Computed values

We ran PBE on Al2Ga2PBi2Sb (space group C2) (remark: doubtful: it includes the strain energy of another functional's geometry) and found that its alloy formation enthalpy from the I-42m parent compounds Ga4PBi2Sb and Al4PBi2Sb is 2.853 meV atom⁻¹. We ran PBE on AlGa3PBi2Sb (space group Cm) (remark: doubtful: it includes the strain energy of another functional's geometry) and found that its alloy formation enthalpy from the I-42m parent compounds Ga4PBi2Sb and Al4PBi2Sb is 1.914 meV atom⁻¹.